With RPBE, we obtain for S at the Σ9 (114)[1-10] symmetric tilt grain boundary in fcc Ir (GB solute coverage = 0.8 atoms nm⁻²) (remark: the same calculation in r2SCAN missed its lab check; a lower structure may exist) a lowest segregation energy E_seg,min with respect to the most stable solute site in bulk Ir (negative if bound) of -1.49 eV.